Computed values

Within r2SCAN meta-GGA, Rh$_{2}$CaSrO$_{2}$ in Pmmm ((2+2) SL) is found to have a Sr–neighbour distance averaged over the 4 closest atoms of 2.617 Å.